r2SCAN ΔSCF on r2SCAN+rVV10 geometries run on pristine (-111) facet of m-ZrO2, N atom (bonded to 2 H and N, and to Zr of the surface; donating an H bond to O) of intact adsorbed N2H4, surface concentration Γ = 0.75 nm⁻² (remark: not checked against measurements) finished: core-level N 1s binding-energy shift (relative to N bonded to 2 H and N in gaseous N2H4) = 0.31 eV, initial-state part of the N 1s shift (relative to N bonded to 2 H and N in gaseous N2H4) = 2.33 eV, final-state (screening) part of the N 1s shift (relative to N bonded to 2 H and N in gaseous N2H4) = -2.02 eV
PBEsol on HSE06 geometries run on beta-Si3N4, Si-on-N antisite paired with Hf incorporated on the Si sublattice, charge 0, spin 1/2, on the N site with 3 Si at a mean 1.74 Å, about C1 symmetry, nucleus: Si with 3 N at 1.74 to 1.76 Å and 1 Si at 2.35 Å, 2.35 Å from the atom with the most spin finished: net spin on the atom (in its Voronoi cell) = 0.018 electrons
LC-ωPBE-D3(BJ)/SMD//B3LYP-D4 run on the aqueous cleavage of the Si-O bond of Si(NH2)3-OSiH3 (a cluster model of silicon oxynitride) by F⁻ with NH4⁺, 3 further explicit waters, etchant at 1 mol/L, its parts already together, associative path (remark: this method missed its lab check; the change with temperature is unreliable; probably overstates the barrier, as another protonated group would leave first) finished: log10 of the Eyring rate per bond in s⁻¹ (80 °C, 1 mol/L of preassociated etchant) = 3.0
rev-vdW-DF2//r2SCAN+rVV10 run on Cl-covered Ge(110), neutral Se atom on Ge's site, slab model with a 1.36 nm² lateral cell (remark: r2SCAN+rVV10 missed its lab check; includes the strain of a crowded layer) finished: segregation energy from the sixth atomic layer to the top atomic layer (negative if favourable) = -0.90 eV, segregation energy from the sixth atomic layer to the fourth atomic layer (negative if favourable) = -0.15 eV, segregation energy from the sixth atomic layer to the top atomic layer, with that site's Cl gone to the gas as ½ Cl2 (negative if favourable) = -0.30 eV
DFT (r2SCAN) run on N at the Σ9 (111)/(-1-15)[1-10] asymmetric tilt grain boundary in fcc Cu, interstitial, 3.01 solute atoms per nm² (remark: a lower structure may exist) finished: shortest N-Cu distance = 1.93 Å, Bader charge of the N solute = -1.11 e, expansion normal to the boundary, relative to the clean one = 0.18 Å
LAK ΔSCF on r2SCAN geometries run on amorphous In-Ga mixed oxide with a molar In-to-Ga ratio of 1:1, In atom (with a share of the trapped electrons; neighbours O at 2.07, 2.18, 2.28 and 2.38 Å; nearest metal Ga at 2.72 Å; 1.48 Å from the defect) at an O vacancy holding one H (charge -1; as H on metal; the missing O was bonded to 1 In and 3 Ga; nearest metals In at 1.5 Å, Ga at 1.7 Å, Ga at 2.1 Å, Ga at 2.7 Å and Ga at 3.0 Å) (remark: not checked against measurements; a learned potential made the glass; metals trap two of the electrons, and in HSE06 such forms are almost never as stable as charge +1; includes a lasting rearrangement of the glass; without the cell's charged background, about 0.2 eV higher per unit of positive charge) finished: core-level In 3d binding-energy shift (relative to its element's mean in the defect-free film) = -0.63 eV
HSE06 on r2SCAN geometries run on non-crystalline In–Ga–Zn oxide with [In]:[Ga]:[Zn] = 1:2:1, O atom (bonded to 3 Ga at 1.85 to 2.05 Å), defect-free, melt-quenched sample 8 (remark: such values missed their lab check; a learned potential made the glass) finished: quadrupole coupling C_Q of ¹⁷O = 6.11 MHz
HSE06 on r2SCAN+rVV10 geometries run on a bilayer of ZrSSe (Se-Zr-S from the bottom) on HfSe2 in AbC AbC stacking, sites lettered from the bottom, anions in capitals, strained to a common lattice (remark: not checked against measurements) finished: calculated band gap = 1.09 eV
r2SCAN molecular dynamics run on bromine-modified silicon (100) (starting surface: clean, p(2×2) asymmetric dimers, amount added: 5.1 atoms/nm²), recoil ejection of Br from the surface, outermost Br atom with 1 Br-Si bond to the surface, recoil along the outward surface normal, 1.18 nm² cell, 0 K (remark: not checked against measurements) finished: outward kinetic energy left to the Br once it has escaped (estimated after a recoil of 4.966 eV) = 0.23 eV, outward kinetic energy left to the Br once it has escaped (estimated after a recoil of 5.285 eV) = 0.61 eV
transition-state theory on HSE06-D3(BJ)//r2SCAN+rVV10 with a ωB97M-V cluster correction run on Ge(100)-(2×1), with one H on each dimer atom, etch step (*Ge)2(*GeH)Ge• + CH3F(g) → (*Ge)2(*GeH)GeF + CH3(g) (the dangling bond taking F from CH3F), 1.28 nm² cell (remark: r2SCAN+rVV10 missed its lab check on barriers; semilocal DFT tends to lower or remove radicals' barriers) finished: log10 of the rate of crossing the barrier in s⁻¹ (from the gas at 1 Torr, per free site, 25 °C) = -16.1, log10 of the rate of crossing the barrier in s⁻¹ (from the gas at 1 Torr, per free site, 250 °C) = -7.3, log10 of the rate of crossing the barrier in s⁻¹ (from the gas at 1 Torr, per free site, 600 °C) = -2.4, log10 of the rate constant of crossing the barrier in s⁻¹ (from the adsorbed state, 25 °C) = -9.9, log10 of the rate constant of crossing the barrier in s⁻¹ (from the adsorbed state, 250 °C) = -0.1
rev-vdW-DF2 run on adsorbed CH3CH2OH on Rh(111) with preadsorbed CH2CHCH2 at 3.0 per nm², slab area 1.01 × 10⁻¹⁴ cm² per cell finished: net Bader charge on the adsorbate = -0.08 e, work function change on adsorption = 0.19 eV, highest harmonic wavenumber of the adsorbate = 3289 cm-1
LC-ωPBE-D3(BJ)/SMD//B3LYP-D4 run on the aqueous cleavage of the Ga-N bond of GaCl2(H2O)-NHGa(OH)2(H2O) (a cluster model of GaN) by OH⁻, 3 further explicit waters, etchant at 1 mol/L, hydrolysis (remark: this method missed its lab check; the change with temperature is unreliable; the metal has fewer neighbors than in many solids, so may react far more easily than its film; the metal may hold too few waters; ωB97M-V's barriers on metals are below measured ones; forms with a further bridge, which can be much lower, were left out) finished: log10 of the Eyring rate per bond in s⁻¹ (80 °C, 1 mol/L of etchant) = 3.2
r2SCAN on r2SCAN+rVV10 geometries run on (0001) face of ruthenium with 25% of its hcp hollows filled by oxygen in a 2×2 superstructure, C atom (in C8H20N2Si; bonded to 3 H and C; one of 4 alike) of reacted SiH2(NEt2)2 (split into C8H20N2Si (on O and Ru) and 2 × H (on Ru)), surface concentration Γ = 0.57 nm⁻² (remark: other products may be lower) finished: Bader charge of C (ground state) = 0.01 e, Bader charge of C (with the core hole, counting its charge) = -1.07 e, adsorbate's gain of Bader electrons with the core hole (which overstates the charge transfer) = 0.31, range of the initial-state C 1s shifts over the like atoms (highest less lowest) = 0.69 eV
PBEsol on r2SCAN geometries run on Ti2CN in I41/amd, no. 141, Nb diffusion via vacancies, ordered alloy, substitutional on the Ti site, paired with a Ti vacancy (remark: the same calculation in r2SCAN missed its lab check) finished: activation energy of diffusion at a fixed vacancy concentration = 4.60 eV
r2SCAN+rVV10//rev-vdW-DF2 run on cyclo[C(CH3)(SiI3)CHCHCHCH] on ZrSi2(021) with Si termination (cell axes ordered c < a < b) (remark: the same calculation in rev-vdW-DF2 missed its lab check on binding energies) finished: harmonic free energy of adsorption at 10 Pa (200 °C) = 0.16 eV, harmonic free energy of adsorption at 10 Pa (300 °C) = 0.49 eV, harmonic free energy of adsorption at 10 Pa (400 °C) = 0.81 eV
RPBE run on Mg at the coincidence interface of Rh(111) with N-terminated TiN(111), one solute atom per 1.00 nm², matched at 16:13 surface cells, rotated by 13.9°, TiN strained by -0.4% and -0.4% (remark: not checked against measurements; an idealized interface, with no sites tried inside the TiN) finished: segregation energy from a substitutional site in bulk Rh (negative if bound) (most stable site) = -1.05 eV
DFT (r2SCAN) run on 4H-SiC, O in an interstitial position paired with B incorporated on the Si sublattice, 4H polytype, charge 0, C1 but nearly Cs symmetry, atom: the defect's B, with 1 O and 2 C as neighbours finished: single-atom (Einstein) wavenumber (stiffest axis, with all other atoms held) = 1007 cm-1, single-atom (Einstein) wavenumber (middle axis, with all other atoms held) = 838 cm-1, single-atom (Einstein) wavenumber (softest axis, with all other atoms held) = 570 cm-1
transition-state theory with Eckart tunneling on ωB97M-V//ωB97X-D3(BJ) run on ligand redistribution MoOCl3(g) + Zn(C2H5)2(g) → MoO(C2H5)Cl2(g) + Zn(C2H5)Cl(g) (remark: not checked against measurements; a lower saddle may exist; overstated, as the saddle lies below the reactants) finished: log10 of the reaction probability per collision (100 °C, high-pressure limit) = -4.5, log10 of the reaction probability per collision (200 °C, high-pressure limit) = -5.0, log10 of the reaction probability per collision (300 °C, high-pressure limit) = -5.4, log10 of the reaction probability per collision (400 °C, high-pressure limit) = -5.6
r2SCAN+rVV10 run on polar orthorhombic (Pca21) HfO2 with Sr on 6.25% of the cation sites and Nb on 12.5% of the cation sites, stress-free, one quasi-random Hf26Nb4Sr2O64 cell, uniform polarization reversal with oxygen crossing the cation planes, through Pbcm (remark: this method missed its lab check; real films switch at far lower fields) finished: intrinsic coercive field from the path's steepest slope (forward) = 14.6 MV/cm, intrinsic coercive field from the path's steepest slope (backward) = 16.0 MV/cm
rev-vdW-DF2 run on the reaction Ni(tmeda)Cl2(g) + 6 [AlH(CH3)2]2(g) → NiAl3(s) + 7 Al(CH3)3(g) + 2 Al(CH3)2Cl(g) + CH3N(CH3)CH2CH2NCH2(g) + 13/2 H2(g), tmeda: tetramethylethylenediamine (remark: this method missed its lab check, putting depositions too far uphill) finished: electronic reaction energy = 1.57 eV, reaction free energy with each gas at 1 bar (200 °C) = -6.07 eV, reaction free energy with each gas at 1 bar (300 °C) = -7.50 eV, reaction free energy with each gas at 1 bar (400 °C) = -8.93 eV
hybrid DFT (HSE06) run on wurtzite AlN in P63mc, no. 186, Hf incorporated on the Al sublattice paired with Hf incorporated on the Al sublattice, charge -1, spin 1/2, about Cs symmetry, nucleus: Al with 4 N at 1.83 to 1.91 Å, 3.01 Å from the atom with the most spin finished: quadrupole coupling eQVzz/h of ²⁷Al = -2.76 MHz, field-gradient asymmetry η = 0.16, net spin on the atom (in its Voronoi cell) = 0.044 electrons, net s spin on the atom (in its PAW sphere) = 0.001 electrons, net p spin on the atom (in its PAW sphere) = 0.003 electrons, net d spin on the atom (in its PAW sphere) = 0.007 electrons
G0W0@ωB97X-D3(BJ)//ωB97X-D3(BJ) run on gaseous ReF6, name: rhenium hexafluoride (remark: not checked against measurements) finished: binding energy of occupied level 13 (counted from the highest, with levels of like energy grouped) = 38.2 eV
DFT (r2SCAN) run on non-crystalline In–Ga–Zn oxide with [In]:[Ga]:[Zn] = 1:4:1, Ga atom (bonded to 5 O; 3.85 Å from the defect) at an O vacancy holding one H (charge +1; as H on metal; the missing O was bonded to 1 In, 1 Ga and 2 Zn; nearest metals Zn at 1.9 Å, Zn at 1.9 Å, In at 2.2 Å, Ga at 2.5 Å and Ga at 3.6 Å) (remark: not checked against measurements; a learned potential made the glass; without the cell's charged background, about 0.2 eV higher per unit of positive charge; with the core hole its sign may differ) finished: initial-state Ga 1s binding-energy shift (relative to its element's mean in the defect-free film) = -0.06 eV, initial-state Ga 1s binding-energy shift (relative to the same atom without the defect) = 0.07 eV
hybrid DFT (HSE06) run on near-interface oxygen vacancy in a-La2O3/a-SiO2, distance to interface 2 = 3.3 Å, in a-SiO2, Si coordination number 2 (remark: one site in one model; a nearby site is lower; a lower state of another sort isn't counted; this method missed its lab check; includes rebonding) finished: mass-weighted displacement ΔQ between the charge states (+2/0) = 15.7 amu^½ Å